Simulation summary

| compound | space group | system | functional | result |
|---|---|---|---|---|
| ScV2 | P6/mmm | +2% biaxial strain in the (0001) plane | r²SCAN | average volume per atom 16.8 Å³/atom |
| AgAuAl2O4 | P-6m2, #187 | - | N12 | formation enthalpy -1.90 eV atom⁻¹ |